First-principles data

CaMg(AsO4)F (space group C2/c) was studied in r2SCAN, where its largest Pockels coefficient equals 0.00 pm/V, its largest n3r equals 0.00 pm/V and its largest n3r over the permittivity along the field equals 0.00 pm/V.